Calculated properties

Formula & Space group & Case & Theory & Remark & γ_surf [J m-2] \\
\hline
(110)-oriented sodium lanthanum oxide surface & No. 141 & 8.5 Å thick film & DFT (PBE) & - & 1.2 \\
Ni3Sn & Pmmn & (100) surface, 10.5 Å film & MACE-MPA-0 (machine-learned potential) & - & 1.5 \\
(100)-oriented MoWSi4 surface & No. 65 & 9.0 Å thick film & r2SCAN meta-GGA & - & 2.4 \\
zincite (zinc oxide) & - & (10-10) surface plane, 11.4 Å thick film & PBEsol+D3 & doubtful: it includes the strain energy of another functional's geometry & 1.4 \\
Te & P3121 & (0001) surface, 8.0 Å film & DFT-LDA & doubtful & 0.8 \\
(010)-oriented SnPb2Hg surface & No. 8 & 3.4 Å thick film & r2SCAN meta-GGA & doubtful: it includes the strain energy of another functional's geometry & 0.4 \\
Hg2ZnSSe2 & Cm & (010) surface, 8.5 Å film & SevenNet-l3i5 (machine-learned potential) & - & 0.2 \\
(010)-oriented NiCo5Fe6 surface & No. 65 & 5.9 Å thick film & PET-OMat-S (machine-learned potential) & - & 2.3 \\
TiSi3C4 & P3m1 & (11-20) surface, 6.3 Å film & PET-OMAD-S (machine-learned potential) & - & 2.3 \\
(100)-oriented PdPtSi2 surface & No. 31 & 3.5 Å thick film & DFT (PBEsol) & - & 1.4 \\
(110)-oriented NaCl-type lithium iodide surface & - & 12.8 Å thick film & PBEsol+D3 & - & 0.4 \\
(10-10)-oriented NiMnS2 surface & No. 166 & 3.8 Å thick film & PET-OMat-S (machine-learned potential) & - & 0.1 \\
(101)-oriented dizirconium silicide surface & No. 140 & 8.2 Å thick film & SevenNet-l3i5 (machine-learned potential) & - & 1.7 \\
(10-10)-oriented 1T-palladium ditelluride surface & - & 7.1 Å thick film & DFT (PBEsol) & doubtful: it includes the strain energy of another functional's geometry & 0.5 \\
Ni2Al5 & R-3m & (11-20) surface, 4.3 Å film & EAM (force field) & - & 1.4 \\
(11-20)-oriented AlBN2 surface & No. 160 & 8.5 Å thick film & DFT (PBEsol) & - & 1.3 \\